| Formula | Space group | Case | Method | Result |
|---|---|---|---|---|
| In2AlP2Sb | P-3m1 | - | r2SCAN+rVV10 | density of states N(E) averaged over approximately EF ± 0.2 eV 0.345 states/eV per atom |
| GaAlAsSb | R3m | -1% biaxial strain in the (0001) plane | r2SCAN | E_strained − E_unstrained 2.328 meV per atom; average of the two in-plane principal stresses (tension taken as positive) -1.366 GPa |